Simulation summary

* orthorhombic KAu₂PSe₄ (#23): PBEsol calculated Eg 0.55 eV
* (112̄0)-oriented rhombohedral Co₂Pd₂Ni surface (#160), 3.9 Å thick film: PET-OMat-S (machine-learned potential) γ_surf 1.83 J m⁻²